DFT results

We ran r2SCAN+rVV10 on Li3Sb(110) [Fm-3m] with a NiSb2(010) [Pnnm] overlayer (remark: this method failed a lab check: work of separation) and found that its work of separation is 0.949 J/m².

We ran r2SCAN+rVV10 on AlP(111)B [F-43m] with a CdF2(111) [Fm-3m] overlayer, fit 3 and found that its work of separation is 1.38 J/m², its shortest distance across is 1.79 Å and its interface dipole is -0.481 eV.

When MoO3(100) [Pnma] with a Ni(100) [Fm-3m] overlayer is calculated with r2SCAN+rVV10 (remark: this method failed a lab check: work of separation), the work of separation is 1.53 J/m².

We ran r2SCAN+rVV10 on HfO2(100) [P42/nmc] with a LiCl(100) [Fm-3m] overlayer, fit 3 and found that its work of separation is 1.17 J/m², its shortest distance across is 1.96 Å and its interface dipole is 1.01 eV.

When PdGe(111) [Pnma] with a Pt(100) [Fm-3m] overlayer, fit 3 is calculated with r2SCAN+rVV10, the work of separation is 3.83 J/m², the shortest distance across is 2.36 Å and the contact potential is 1.14 eV.

When Si(100) [Fd-3m] with a CaS(100) [Fm-3m] overlayer, fit 3 is calculated with r2SCAN+rVV10, the work of separation is 0.749 J/m², the shortest distance across is 2.33 Å and the interface dipole is -1.93 eV.

When TiW(111) [Fd-3m] [bcc (111)] with a Sr(0001) [P63/mmc] overlayer is calculated with r2SCAN+rVV10, the work of separation is 2.43 J/m², the shortest distance across is 3.34 Å and the contact potential is -1.86 eV.

When Bi2Al4O9(100) [Pbam] with a LaYO3(100) [Pnma] overlayer is calculated with r2SCAN+rVV10, the work of separation is 0.546 J/m², the shortest distance across is 2.25 Å and the interface dipole is 1.29 eV.

When Fm-3m KCl(100) on I4/mmm Ba2ZrS4(001) is calculated with r2SCAN+rVV10, the work of separation is 0.306 J/m², the shortest distance across is 3.02 Å and the interface dipole is -0.413 eV.

When BAs(110) [F-43m] with a Hf(10-10) [P63/mmc] overlayer is calculated with r2SCAN+rVV10 (remark: this method failed a lab check: work of separation), the work of separation is 2.91 J/m².

When F-43m GaP(110) on F-43m BeS(110) is calculated with r2SCAN+rVV10, the work of separation is 0.303 J/m², the shortest distance across is 2.19 Å and the interface dipole is 0.170 eV.

We ran r2SCAN+rVV10 on FeCo(110) [Pm-3m] with a CrB4(100) [Pnnm] overlayer and found that its work of separation is 5.07 J/m², its shortest distance across is 1.94 Å and its contact potential is -0.228 eV.

When Li2Se(111) [Fm-3m] with a Nb(110) [Im-3m] overlayer is calculated with r2SCAN+rVV10 (remark: this method failed a lab check: work of separation), the work of separation is 0.720 J/m².

When HfO2(10-1) [P21/c] with a TiSi(001) [Pnma] overlayer is calculated with r2SCAN+rVV10 (remark: this method failed a lab check: work of separation), the work of separation is 1.38 J/m².

When the TaN-terminated Ta2N(10−11) (ε-Fe2N type)–Cu(111) interface is calculated with r2SCAN+rVV10, the work of separation is 2.57 J/m², the work of adhesion (at most twice the metal's surface energy) is 2.57 J/m², the contact angle is 67.4 degrees and the spacing is 1.98 Å.

We ran r2SCAN+rVV10 on VH2(111) [Fm-3m] with a NbSe2(0001) [P63/mmc] overlayer and found that its work of separation is 0.895 J/m², its shortest distance across is 2.39 Å and its contact potential is 1.20 eV.

When SrP(10-10) [P-62m] with a LiI(100) [Fm-3m] overlayer, fit 2 is calculated with r2SCAN+rVV10, the work of separation is 0.883 J/m², the shortest distance across is 2.35 Å and the interface dipole is 0.529 eV.

We ran r2SCAN+rVV10 on Fm-3m LiBr(100) on I-42d CuInS2(110), fit 2 and found that its work of separation is 0.397 J/m², its shortest distance across is 2.48 Å and its interface dipole is -0.458 eV.

When LiF(100) [Fm-3m] with a TaN(100) [Fm-3m] overlayer is calculated with r2SCAN+rVV10 (remark: this method failed a lab check: work of separation), the work of separation is 0.473 J/m².

We ran r2SCAN+rVV10 on the ZrO2-terminated BaZrO3(001) (cubic perovskite type)–TiN(001) interface (remark: this method failed a lab check: a work of adhesion's change between two substrates) and found that its work of separation is 0.900 J/m², its work of adhesion (at most twice the metal's surface energy) is 0.902 J/m² and its contact angle is 120 degrees.

When SnS(100) [Pnma] with a PtCoO2(01-12) [R-3m] overlayer is calculated with r2SCAN+rVV10 (remark: this method failed a lab check: work of separation), the work of separation is 0.785 J/m².

We ran r2SCAN+rVV10 on ZnF2(110) [P42/mnm] with a SnO2(110) [P42/mnm] overlayer and found that its work of separation is 2.17 J/m², its shortest distance across is 1.95 Å and its interface dipole is 0.0800 eV.

When BeO(11-20) [P63mc] with a Pm(0001) [P63/mmc] overlayer is calculated with r2SCAN+rVV10 (remark: this method failed a lab check: work of separation), the work of separation is 1.13 J/m².

When CaTe(100) [Fm-3m] with an In(110) [I4/mmm] overlayer is calculated with r2SCAN+rVV10 (remark: this method failed a lab check: work of separation), the work of separation is 0.447 J/m².